amorphous HfO2 with 6.7 F/nm², ligand transfer F* + GeCl4 → Cl* + GeFCl3, which hands Cl to a top Hf atom (originally bonded to 5 F and 1 O), simulation cell with a 1.19 nm² cross-section parallel to the surface
functional: r²SCAN+rVV10
remark: one patch of a glass that a learned potential made; the surface is metastable, as it has a lower form
d_Cl-Hf (new bond, product): 2.35 angstrom